First-principles data

formula & space group & system & theory & remark & result \\
\hline
orthorhombic Ag2AsSe3 & Imm2 & (010) face, 12.0-Å-thick slab & r2SCAN meta-GGA & - & E_surf 0.2 J/m² \\
tetragonal La2Ir3PdAl4 & P-4m2 & Pt_Pd, 1 in every 4 substituted & TM & - & density of states within about 0.4 eV of the Fermi energy 0.634 states/eV per atom \\
Au4InGa2 & - & (10-11)-oriented film, ca. 11 Å thick, in the ordered crystal's own setting & HSE06 hybrid DFT & - & density of states within about 0.2 eV of the Fermi energy 0.266 states/eV per atom \\
monoclinic Cs4RuO4 & C2/m & (010) face, 13.2-Å-thick slab & HSE06 hybrid DFT & - & average nearest-neighbor distance 2.296 angstrom; slab thickness between the outermost nuclei 12.29 angstrom; shortest interatomic distance d_min 1.802 angstrom \\
trigonal GaTeSiAs & P3m1 & 2D sheet, 4-layer stack & r²SCAN+D3(BJ) & doubtful & IP 5.4 eV \\
monoclinic LaSeO3F & P21/m & (001) face, 6.7-Å-thick slab & DFT (PBEsol) & - & calculated direct gap Eg,dir 4.456 eV \\
LaAsS & Pnma & - & PET-OMat-S (machine-learned potential) & - & average volume per atom 24 Å³ per atom \\
monoclinic Ti5Hf2C2N5 & C2/m & neutral V_Hf, pure-element reservoirs, 42-atom supercell & HSE06 hybrid DFT & doubtful: it includes the strain energy of another functional's geometry & formation energy E_f 4.3 eV \\